## B4 MgSe
DFT-PBE results
conduction-band effective mass: 0.20 m0

## K2Mg2SbP (Imma)
DFT (LDA) results
conduction-band effective mass: 0.17 m0

## antifluorite Li2Se
vdW-DF-cx results
conduction-band effective mass: 0.38 m0

## rock-salt BaS
PBE+D3 results
conduction-band effective mass: 0.40 m0

## Zn2HgSSe2 (I-4m2)
PBEsol+D3 results
conduction-band effective mass: 0.07 m0

## SiGe (P-6m2)
DFT-r2SCAN results
conduction-band effective mass: 0.40 m0

## ScAl2N3 (P3m1), +2% strain applied along the [0001] axis
GLLB-SC results
conduction-band effective mass: 1.27 m0

## zinc-blende AlP (F-43m), ε_biax = +1% in the (001) plane, all other strains zero
revPBE+D3 results
remark: doubtful: the result may have an error that comes from the set-up or the analysis
conduction-band effective mass: 0.34 m0

## SnSiO4 (I-4)
DFT-r2SCAN results
conduction-band effective mass: 0.59 m0

## antifluorite Rb2S (Fm-3m), ε_biax = +1.6% in the (001) plane, all other strains zero
DFT-PBE results
conduction-band effective mass: 0.34 m0

## AlBN2 (P-4m2), ε_biax = +2% in the (110) plane, all other strains zero
DFT-r2SCAN results
conduction-band effective mass: 0.40 m0

## zinc-blende BAs, +3% (001) biaxial strain
DFT-PBEsol results
conduction-band effective mass: 0.30 m0